First-principles data

Q: What does optB88-vdW give for a (100)-oriented slab of InScSr (approximately 7 Å thick, indexed in the ordered unit cell, with Sn on the outermost In sites)?
A: The density of states within about 0.2 eV of the Fermi level is 1.021 states/eV per atom.